## La3Ag2Al7 (R-3m), Pb on the Ag site, 1 out of 8
rMS-RPBEl results
remark: doubtful: it includes the strain energy of another functional's geometry
substitution energy: 1.23 eV

## MgZnO2 (Pmc21), (010) slab, 11.2 Å thick film
HSE06@PBE results
calculated bandgap energy: 3.49 eV
measured: Mg0.5Zn0.5O (alloy): band gap 4.5 eV (film, metastable solid solution)

## Mo2RuCu (P4mm), (110) surface, 9.0 Å film
PBEsol results
density of states within about 0.2 eV of the Fermi energy: 1.035 states/eV per atom

## Ca2PtPd (P4/mmm), Zn on the Pd site, 1 out of 8
r2SCAN results
density of states within about 0.4 eV of the Fermi energy: 0.276 states/eV per atom